Computed values

Compound; Case; Theory; Remark; Surface stress along the cell's 5.04 Å edge (positive if tensile) [N/m]; Surface stress perpendicular to the cell's 5.04 Å edge (positive if tensile) [N/m]; Magnitude of the shear surface stress along the cell's 5.04 Å edge [N/m]
a free-standing (112) film of 8 cation layers cut from tetragonal (P42/nmc) HfO2; indexed on a 3.6 × 3.6 × 5.2 Å cell, with 2 H2O taken up on each face per 36 Å² cell; r2SCAN+rVV10; "not checked against measurements; it may have no barrier to the lower form; only metastable"; -1.88; 6.74; 0.52
a free-standing (100) film of 6 cation layers cut from polar orthorhombic (Pca21) Hf0.5Zr0.5O2; polar axis c, Hf and Zr in alternate planes, with 1 × (O replaced by NH) on each face per 26 Å² cell; r2SCAN+rVV10; not checked against measurements; 0.06; 0.20; 5.39